Calculated properties

- amorphous In-Ga mixed oxide with a molar In-to-Ga ratio of 1:2, Ga atom (neighbours O at 1.81, 1.84, 1.86 and 1.90 Å; nearest metal In at 2.93 Å; 1.99 Å from the defect) at an O vacancy (charge +2; the missing O was bonded to 1 In and 2 Ga; nearest metals Ga at 1.7 Å, Ga at 2.0 Å, In at 2.5 Å, Ga at 3.0 Å and Ga at 3.0 Å): r²SCAN ΔSCF (remark: not checked against measurements; a learned potential made the glass; without the cell's charged background, about 0.2 eV higher per unit of positive charge) Ga 2p core-level shift (CLS) from the mean Ga binding energy in the pristine film 0.16 eV
- amorphous Ga-Zn oxide (Ga:Zn = 2:1), metal with a share of the trapped electrons at an O vacancy (charge 0): r²SCAN ΔSCF (remark: not checked against measurements; a learned potential made the glass; some sites include a lasting rearrangement of the glass) Ga 2p core-level shift (CLS) averaged over 52 Ga sites and referenced to the mean Ga binding energy in the defect-free film -0.43 eV, minimum Ga 2p core-level binding-energy shift over 52 Ga sites (relative to the Ga mean in the defect-free film) -1.35 eV, XPS binding-energy shift of Ga 2p from the gallium average in the defect-free film (highest value among 52 sites where the probed atom is Ga) 0.09 eV, 1σ width of the Ga 2p core-level shift (CLS) distribution for the 52 sites where that species is Ga 0.29 eV, average Ga 2p chemical shift for gallium bonded to 3 O (46 sites, relative to the mean gallium binding energy in the defect-free film) -0.40 eV, average Ga 2p chemical shift for gallium bonded to 4 O (6 sites, relative to the mean gallium binding energy in the defect-free film) -0.60 eV
- GaN/Si$_{3}$N$_{4}$ heterostructure formed on the polar surfaces of GaN, Ga atom (bonded to 3 N at 1.87 to 1.88 Å and 1 H at 1.93 Å; bonded to the added H; 3.3 Å into the GaN from the interface at the N face (000-1) of GaN) at interstitial H (charge +1; 5.2 Å into the GaN from the interface at the N face (000-1) of GaN) in a stack: HSE06 ΔSCF (remark: atoms' shifts narrowly missed their lab check; one small model of the interface) E$_{B}$(Ga 2p, with defect) − E$_{B}$(Ga 2p, same atom without defect) 1.35 eV
- amorphous In-Ga mixed oxide with a molar In-to-Ga ratio of 1:5, Ga atom (neighbours O at 1.88, 1.88, 1.89 and 1.90 Å; nearest metal Ga at 2.97 Å; 3.92 Å from the defect) at an O vacancy (charge +2; the missing O was bonded to 3 Ga; nearest metals Ga at 1.9 Å, Ga at 1.9 Å, Ga at 2.0 Å, Ga at 3.5 Å and Ga at 3.6 Å): HSE06 ΔSCF on r²SCAN geometries (remark: not checked against measurements; a learned potential made the glass; without the cell's charged background, about 0.2 eV higher per unit of positive charge) Ga 2p core-level shift (CLS) from the mean Ga binding energy in the pristine film 0.65 eV